Calculations on orthorhombic Au$_2$Cu(001) [Pnma, No. 62] (8.3-Å-thick slab) with optPBE-vdW (remark: doubtful) yield an E$_{vac}$ − E$_F$ of 4.9 eV.